First-principles data

compound & symmetry & system & method & remark & result \\
\hline
α-quartz SiO$_2$ & - & iridium dopant on a silicon site, net spin moment: 3 μB for charge 0, 2 μB for charge -1, metastable defect configuration for charge -1 & r2SCAN meta-GGA & such values missed their lab check & relaxation energy (charge 0, from the geometry of charge -1) 1.03 eV; Huang Rhys factor (charge 0, from the geometry of charge -1) 42; effective phonon energy (charge 0, along the 0/-1 configuration coordinate) 18 meV; relaxation energy (charge -1, from the geometry of charge 0) 0.99 eV; Huang Rhys factor (charge -1, from the geometry of charge 0) 36; effective phonon energy (charge -1, along the 0/-1 configuration coordinate) 20 meV \\
amorphous InGaZnO$_4$ (a-InGaZnO$_4$) & - & Ga atom (bonded to 4 O; 3.55 Å from the defect) at an O vacancy (charge 0; the missing O was bonded to 3 In and 1 Zn; nearest metals In at 1.7 Å, Zn at 1.7 Å, In at 2.3 Å, In at 2.6 Å and Ga at 3.6 Å) & LAK on r2SCAN geometries & such values missed their lab check; a learned potential made the glass; the sign means little, as η is near 1 & quadrupole coupling C_Q of ⁷¹Ga 13.2 MHz \\
amorphous 1:1:4 indium-gallium-zinc oxide & - & Zn atom (bonded to 4 O; 3.52 Å from the defect) at interstitial H (charge -1; as a hydroxyl; nearest metals Zn at 2.4 Å, Zn at 2.6 Å, Zn at 2.6 Å, Ga at 2.7 Å and In at 2.7 Å) & r2SCAN meta-GGA & not checked against measurements; a learned potential made the glass; the structure isn't a minimum in HSE06; it may ionize in a larger cell; metals trap two of the electrons, and in HSE06 such forms are almost never as stable as charge +1; without the cell's charged background, about 0.2 eV higher per unit of positive charge; with the core hole its sign may differ & initial-state Zn 1s binding-energy shift (relative to its element's mean in the defect-free film) 0.13 eV; initial-state Zn 1s binding-energy shift (relative to the same atom without the defect) -0.18 eV \\
the reaction Cu(dmap)2* → Cu(CH3N(CH3)CH2C(CH3)O)(dmap)* + H* on Al-terminated θ-CuAl2(001) precovered with 15.9 Al per nm² & - & 1.83 nm² cell, dmap: 1-dimethylamino-2-propoxide & harmonic transition-state theory on RPBE//rev-vdW-DF2 & an adsorbed state may be short-lived; may be too fast, as any rise to the separated fragments isn't counted & log10 of the forward rate constant in s⁻¹ (200 °C) -1.6; log10 of the forward rate constant in s⁻¹ (300 °C) 1.0; log10 of the forward rate constant in s⁻¹ (400 °C) 2.8 \\
gas-phase reaction SeI2 + H2O → SeI(OH) + HI & - & - & PBE0-D3(BJ) & - & magnitude of the transition state's imaginary frequency 784 cm-1; O-H distance in the transition state (breaking bond) 1.264 Å; Se-I distance in the transition state (breaking bond) 3.213 Å; I-H distance in the transition state (forming bond) 1.851 Å; Se-O distance in the transition state (forming bond) 1.888 Å \\
Ta$_2$N & P$\bar{3}$1m & fluorine trapped by the tantalum vacancy, F coordination: 3 Ta + 3 N, incl. E$_f$ of the Ta vacancy, μ_F from F$_2$(g), μ_Ta from elemental Ta & PBEsol on rescaled r2SCAN geometries & not checked against measurements & solution energy (without zero-point energy) 0.02 eV; solution energy (with zero-point energy from r2SCAN) 0.06 eV \\
Hf-substituted InGaZnO$_4$ (R3m, 11.1% of the Ga sublattice, 1.4×10²¹ cm⁻³) & - & layered Ga/Zn ordering, periodically repeated neutral impurities, r2SCAN lattice of the pure host crystal, spin-orbit coupling not included & TASK on r2SCAN geometries & the same calculation in HSE06 missed its lab check & theoretical change in the band gap on doping (between the host-like band edges) 0.066 eV \\
an extra Ru atom in amorphous Si4O5N2 & - & charge 0, mean over cells & r2SCAN meta-GGA & a learned potential made the glass & Bader charge of Ru (at the transition state of migration) 0.18 e; net spin moment (at the transition state of migration) 2 μB; distance from Ru to its nearest atom (at the transition state of migration) 2.29 Å; strain energy of the glass (at the transition state of migration) 0.49 eV \\
reaction 15/16 Mo3Si(s) + SiH3Cl(g) → 9/16 Mo5Si3(s) + 1/4 SiCl4(g) + 3/2 H2(g) & - & - & RPBE//rev-vdW-DF2 & not checked against measurements & electronic reaction energy -0.57 eV; reaction free energy with each gas at 1 bar (200 °C) -0.91 eV; reaction free energy with each gas at 1 bar (300 °C) -0.97 eV; reaction free energy with each gas at 1 bar (400 °C) -1.04 eV \\
Al$_7$BN$_8$ & Cm & phosphorus interstitial, chemically ordered alloy & G0W0 from r2SCAN + r2SCAN relaxation energies & a lower state may be missing; the host's gap may be too narrow; not converged with the cell's size; not checked against measurements & transition level above valence band (+1/0) 3.40 eV; transition level above valence band (0/-1) 3.51 eV; transition level above valence band (-1/-3) 4.45 eV \\
Al$_3$Nb & I4/mmm & cobalt dopant on an aluminum site, Al 2b site, D0_22 structure & PBEsol + defect scattering theory & not checked against measurements; only the initial slope, as a whole at.% may add far less; the functionals differ widely & residual resistivity in the dilute limit (averaged over directions) 255 μΩ cm per at.% \\
SiBCN (amorphous, 8 at% H, model formula Si$_{28}$B$_{24}$N$_{54}$C$_8$H$_{10}$) & - & reaction Si-N + H2 → Si-H + H-N of one molecule with one Si-N bond, at one representative 1.74 Å Si–N bond, attacked Si coordinated by 4 N, leaving N by 1 B and 2 Si at 116° and 121° to that bond & transition-state theory on r2SCAN+rVV10 & not checked against measurements; the glass is a bond-switching model; other bonds change too; this glass's gap and easiest reactions may be those of defects; the attacked bond doesn't fully break; no tunnelling or back reaction & log10 of the rate constant in s⁻¹ (once the molecule is beside the bond, 400 °C) -1.2; log10 of the rate per bond in s⁻¹ (in equilibrium with the gas at 1 bar, 400 °C) -10.8; log10 of the rate constant in s⁻¹ (once the molecule is beside the bond, 900 °C) 4.3; log10 of the rate per bond in s⁻¹ (in equilibrium with the gas at 1 bar, 900 °C) -3.5 \\
Ag$_3$Sn & Pmmn & slip on (201) with slip vector [010], glide-plane interlayer distance 1.70 Å, b the shortest and a the longest cell axis & LDA on r2SCAN geometries & not checked against measurements & unstable stacking fault energy (relaxed only along the normal) 907 mJ/m² \\
gaseous Si(OSiH3) & - & name: (siloxo)silicon & ωB97M-V without VV10//ωB97X-D3(BJ) & - & dipole moment 0.77 D \\
surface decomposition of CH$_2$CHCHC* to CHCHCHC* + H* on the Si termination of NbSi$_2$(10$\bar{1}$2) & - & - & rev-vdW-DF2 & this method missed its lab check & activation barrier from the adsorbed reactant 0.79 eV \\
ordered Sc$_{0.125}$Al$_{0.875}$N & Cm & tungsten interstitial, chemically ordered alloy & DD-RSH-CAM & - & distance from the W atom to its nearest neighbour, N (charge 0) 2.20 Å \\
otherwise clean GaN(10-10) & - & reaction Ga(CH3)2* → GaCH3* + CH3* (decomposition of an adsorbed fragment; the group's CH3 moves to a surface Ga atom that is three or more bonds from its site, and its Ga atom bonds to a surface N atom that is two bonds from its site) at two bonded surface atoms (Ga-H and N-Ga(CH3)2), 1.32 nm² cell & transition-state theory on ωB97M-V//r2SCAN+rVV10 & r2SCAN+rVV10 missed its lab check on barriers & log10 of the rate constant of crossing the barrier in s⁻¹ (700 °C) 11.1; log10 of the rate constant of crossing the barrier in s⁻¹ (900 °C) 11.2; log10 of the rate constant of crossing the barrier in s⁻¹ (1100 °C) 11.4 \\
Pt$_2$Al$_3$ & P$\bar{3}$m1 & platinum interstitial & r2SCAN meta-GGA & not checked against measurements; a lower path may exist & migration volume (along c) 7.7 Å³; Vineyard attempt frequency (along c) 4.1 THz; magnitude of the saddle's imaginary frequency (along c) 3.0 THz \\
cubic Y$_2$O$_3$ & - & yttrium vacancy defect, charge +1, spin 1, on the Y site with 6 O at a mean 2.28 Å, about C1 symmetry, nucleus: Y with 6 O at 2.21 to 2.33 Å, 2.28 Å from the atom with the most spin & r2SCAN on HSE06 geometries & the state is in doubt; the isotropic part lacks core polarization & isotropic ⁸⁹Y hyperfine coupling a 3.44 MHz; axial ⁸⁹Y hyperfine coupling b (A∥ = a + 2b) 0.13 MHz \\
reaction 3/2 RuSi(s) + SiH3Cl(g) → 3/4 Ru2Si3(s) + 1/4 SiCl4(g) + 3/2 H2(g) & - & - & rev-vdW-DF2 & not checked against measurements & electronic reaction energy -0.65 eV; reaction free energy with each gas at 1 bar (200 °C) -0.96 eV; reaction free energy with each gas at 1 bar (300 °C) -1.01 eV; reaction free energy with each gas at 1 bar (400 °C) -1.07 eV \\
gaseous ReMe4⁺ & - & triplet, cation of: tetramethylrhenium & ωB97X-D3(BJ) & - & Re-C distance (center to ligand) 2.018 Å; smallest C-Re-C angle 109 degrees; largest C-Re-C angle 110 degrees \\
MnP-type NiSi polycrystalline interconnect with a 1 nm dielectric liner & - & trench twice as deep as wide, 295 K, diffuse walls, no grain boundaries & LAK + a Boltzmann-Landauer line model & not checked against measurements; some of the line model's inputs missed their lab checks & resistance per length (12 nm wide trench) 835 Ω/μm \\
Y2C3 & I-43d & r2SCAN structure & HSE06 hybrid DFT & - & ballistic conductance per area (across the (001) plane) 0.0994 ×10¹⁵ S/m²; ballistic conductance per area (across the (110) plane) 0.101 ×10¹⁵ S/m²; ballistic conductance per area (across the (111) plane) 0.103 ×10¹⁵ S/m² \\
O vacancy near the interface between monoclinic HfO$_2$(001) and amorphous SiO$_2$, HfO$_2$ on top & - & within a-SiO$_2$, 4.6 Å beyond interface 2, first shell of 2 Si & r2SCAN meta-GGA & one site in one model; a metastable level in HSE06; not converged with the cell's size; the same calculation in HSE06 missed its lab check & transition level above valence band of monoclinic HfO2 (+2/+1) 1.32 eV \\